First-principles data

r²SCAN+rVV10 gives fluorite-type NiSi$_2$(111)/hexagonal SrAgP(0001) (remark: this method failed a lab check: work of separation) a work of interfacial separation of 1.27 J m⁻².
r²SCAN+rVV10 gives WC-ended ζ-Fe2N-structured W$_2$C(110) covered by Ba(110) a work of separation (WoS) of 2.43 J m⁻², a W$_{ad}$ (capped at 2γ_metal) of 0.80 J m⁻², a contact angle of 0 ° and an equilibrium interfacial distance d$_0$ of 1.88 Å.
r²SCAN+rVV10 predicts that monoclinic TaAs$_2$(10$\bar{1}$)/orthorhombic Ag$_2$SiO$_3$(001) (remark: this method failed a lab check: work of separation) has a work of interfacial separation of 1.77 J m⁻².
r²SCAN+rVV10 predicts that Pna21 ZnSiN2(100) on C2/c Nb2O5(001) has a work of interfacial separation of 1.73 J m⁻², a shortest distance across the interface of 1.67 Å and an interface dipole potential of -0.32 eV.